[r2SCAN meta-GGA] calcite CaCO3 (space group R-3c), +1.6% biaxial strain in the (0001) plane, other dimensions held: mean nearest-neighbour (NN) spacing = 1.515 Å, minimum distance from O to its nearest neighbors = 1.294 Å, longest center-to-vertex distance in the O coordination polyhedron = 1.294 Å